Calculated properties

crystal & space group & system & method & result \\
\hline
rhombohedral chromium boride CrB$_2$ & R-3m, No. 166 & ε$_{biax}$ = +2.4% in the (10-10) plane & OFR2 & DOS within ~0.2 eV of E$_F$ 0.422 states/eV per atom; energy difference ΔE with respect to the unstrained lattice 18.62 meV/atom; average in-plane stress (tensile positive) 15.46 GPa \\
cubic Sc$_3$Tl intermetallic & Pm-3m, No. 221 & - & GGA-PBEsol & DOS within ~0.2 eV of E$_F$ 1.988 states/eV per atom; Fermi velocity averaged over the Fermi surface 1.548 10⁵ m/s; Hill shear modulus 30.39 GPa; Hill-averaged Young's modulus 79.07 GPa; single-crystal elastic constant C11 97.62 GPa; single-crystal elastic constant C12 50.44 GPa \\